## wurtzite Al$_{0.67}$Sc$_{0.33}$N doped with 8.33% B on the cation sites, (0001) film at -2% biaxial strain, one quasi-random Al28Sc16B4N48 cell
LDA results
remark: not checked against measurements
ε$_⊥$(0) relative to c at fixed strain: 10.53
ε$_{zz}$ (static, z ∥ c) at constant strain: 16.57

## an N vacancy near the interface of Si3N4 on the polar faces of Al0.25Ga0.75N, 5.3 Å into the amorphous Si3N4 from interface 2, the N face, (000-1), of Al0.25Ga0.75N against Si3N4, at a site bonded to 3 Si
HSE06 results
remark: one site in one model; includes a wider rearrangement of the stack; not converged with the cell's size; this method missed its lab check; includes rebonding
mass-weighted structural difference between the equilibrium geometries in charge states +3 and +1: 14.9 amu^½ Å

## a-SiN:H ([H] = 20 at.%, cell composition Si$_{44}$N$_{62}$H$_{26}$), one Kr atom, at one cell's lowest site, centred 0.73 Å from the nearest atom of the undisturbed glass, closest contact Kr to H 2.29 Å
r2SCAN on r2SCAN+rVV10 geometries results
remark: not checked against measurements; the glass is a bond-switching model
E(host + dissolved gas) − E(host) − E(free gas): 0.79 eV

## an isolated pair of neutral B and S atoms, lowest electronic state found, head-on collision, by centre-of-mass energy
scalar-relativistic CCSD(T) results
remark: not checked against measurements
closest-approach distance at 1 eV: 1.219 angstrom
closest-approach distance at 3 eV: 1.181 angstrom
closest-approach distance at 10 eV: 1.085 angstrom
closest-approach distance at 30 eV: 0.931 angstrom
closest-approach distance at 100 eV: 0.680 angstrom
closest-approach distance at 300 eV: 0.4606 angstrom